Simulation summary

Task: estimate the HSE result for CdMgTe₂ in Pmn2₁.
Answer: ΔE relative to the Pmc21 configuration -0.182 meV per atom

Q: What does MACE-MPA-0 (machine-learned potential) give for In₂AsSb in Cm?
A: The ΔE relative to the Pmc21 configuration is 9.970 meV per atom.

Task: estimate the HSE result for AlGaNSb in Cm (Cm order with 58% unlike pairs) (remark: doubtful: it includes the strain energy of another functional's geometry).
Answer: ΔE relative to the Pmc21 configuration 23.26 meV per atom

Task: estimate the r2SCAN+SOC result for PtTi₂SiGe in Immm (remark: doubtful: it includes the strain energy of another functional's geometry).
Answer: ΔE relative to the Pmc21 configuration -3.307 meV per atom

Task: estimate the HSE result for ZnMgSe2 in Cm (Cm order).
Answer: ΔE relative to the Pmc21 configuration 1.837 meV per atom

Task: estimate the AM05 result for PbSnGe₂ in Cc (remark: doubtful: it includes the strain energy of another functional's geometry).
Answer: ΔE relative to the Pmc21 configuration 1.997 meV per atom

Task: estimate the r²SCAN result for Mg₂Ca₂SiGe in Cm.
Answer: ΔE relative to the Pmc21 configuration 0.038 meV per atom